Calculated properties

crystal  case  method  remark  average bond length of 3-fold coordinated surface F [Å]  average Bader charge of 3-fold coordinated surface F [e]  average bond length of 3-fold coordinated surface O [Å]  average Bader charge of 3-fold coordinated surface O [e]  average bond length of 4-fold coordinated surface O [Å]  average Bader charge of 4-fold coordinated surface O [e]
isolated (0001)-oriented La2O3 film with 4 cation layers, taken from the hexagonal P-3m1 structure  indexed on a 3.9 × 3.9 × 6.1 Å cell, 2×2 supercell, 3 O per face each replaced by 2 F, per 53 Å² cell  r²SCAN+rVV10  not checked against measurements; the film left that phase as it relaxed, and what it became depends on the search; the phase may yet survive in DFT  2.57  -0.83  2.31  -1.31  2.39  -1.34